Computed values

We ran PBEsol on BiTaSe4 (space group I41/a) and found that its electron effective mass m* is 0.44 m₀.

We ran r²SCAN on K2NaAu3C6 (space group C2/m) and found that its electron effective mass m* is 0.37 m₀.

When Cs3Rb3Au4I2 (space group C2/m) is calculated with rev-vdW-DF2, the electron effective mass m* is 0.49 m₀.

When MgGePAs (space group I212121) is calculated with TASK, the electron effective mass m* is 0.45 m₀.

When MgZn2Cd4O7 (space group Imm2) is calculated with r²SCAN+D4, the electron effective mass m* is 0.14 m₀.

When LiLaSTe (space group P3m1) is calculated with LDA+SOC, the electron effective mass m* is 0.84 m₀.

When lead(II) metavanadate (space group P-31m) is calculated with PBEsol (remark: doubtful: the gap is so narrow that the bands may be inverted), the electron effective mass m* is 1.87 m₀.

When SrTlO6I (space group P312) is calculated with PBEsol+D3, the electron effective mass m* is 0.40 m₀.

We ran r²SCAN on SrP4 (space group P21/c) and found that its electron effective mass m* is 0.95 m₀.

We ran PBEsol on Ba2Ag2SeTeF2 (space group P4mm) and found that its electron effective mass m* is 0.27 m₀.

We ran r²SCAN on K2CaMg2Te4 (space group C2/m) and found that its electron effective mass m* is 0.25 m₀.

When Ga3InAsSb2P (space group Pm) is calculated with r²SCAN, the electron effective mass m* is 0.04 m₀.

When MgCdZn3SSe4 (space group Cm) is calculated with r²SCAN, the electron effective mass m* is 0.15 m₀.

When In3Ga5P8 (space group P3m1) is calculated with OFR2, the electron effective mass m* is 0.17 m₀.

We ran r²SCAN+rVV10 on Sn2Cl3Br (space group Cmcm) (remark: doubtful) and found that its electron effective mass m* is 0.62 m₀.

When CdBe5S5Se (space group P3m1) is calculated with r²SCAN+D3(BJ), the electron effective mass m* is 0.85 m₀.

When Ca2ScNbO6 (space group Fm-3m) is calculated with r²SCAN, the electron effective mass m* is 0.61 m₀.

When Cs2TaNbO6 (space group Imm2) is calculated with PBEsol (remark: doubtful: it relaxed to a cell whose proportions differ from the given one's by over 8%), the electron effective mass m* is 1.94 m₀.

When InGaI6 (space group C2) is calculated with SCAN, the electron effective mass m* is 0.92 m₀.

When K2NaRhH6 (space group P-3m1) is calculated with BLYP, the electron effective mass m* is 0.83 m₀.

We ran N12 on BaPbW2O8 (space group I-4m2) and found that its electron effective mass m* is 1.35 m₀.

When CsTlK2I4 (space group P2/m) is calculated with HISS, the electron effective mass m* is 0.55 m₀.

We ran PBEsol on K2CuAuO4 (space group Amm2) and found that its electron effective mass m* is 1.39 m₀.

When CsRb2Ir3Se6 (space group Cm) is calculated with optB88-vdW (remark: doubtful), the electron effective mass m* is 0.35 m₀.

When Pb3Ge2Se2Te3 (space group R3m) is calculated with PBEsol, the electron effective mass m* is 0.13 m₀.

We ran BLYP+D3 on Na4H4TeS3 (space group Cm) and found that its electron effective mass m* is 0.22 m₀.

When Pb4O2F2IBr (space group Cmm2) is calculated with PBEsol, the electron effective mass m* is 0.30 m₀.

When KNa2BiO4 (space group I-42m) is calculated with HLE17, the electron effective mass m* is 0.92 m₀.

We ran PBEsol+D3 on InBPSb (space group R3m) and found that its electron effective mass m* is 0.31 m₀.

We ran r²SCAN on Mg4Nb2O9 (space group P63/m) and found that its electron effective mass m* is 1.17 m₀.

We ran SOGGA on Li5PS (space group P4/mmm) and found that its electron effective mass m* is 0.50 m₀.

When HfTi4S10 (space group C2/m) is calculated with r²SCAN+rVV10 (remark: doubtful), the electron effective mass m* is 0.63 m₀.